crystal	symmetry	method	remark	magnetic moment [μB/atom]
LiNiNbO₄	#95	HSE06	-	0.0
Ag₂₄P₃₆H	#12	r2SCAN	the magnetic order is undecided	0.0
WTe7S16	R-3m	HSE06+D3	-	0.0
Ba₃Sc₂Cr₂As₂O₅	#139	r2SCAN	-	0.0
CaMn₃(P₂O₇)₂	#14	r2SCAN	the magnetic order is undecided	0.2
NdFeO3	Pnma	r²SCANh	4f moments left out	0.0
KGaTe₂	#43	r2SCAN	-	0.0
K2Pt(IO3)6	R-3	r2SCAN	-	0.0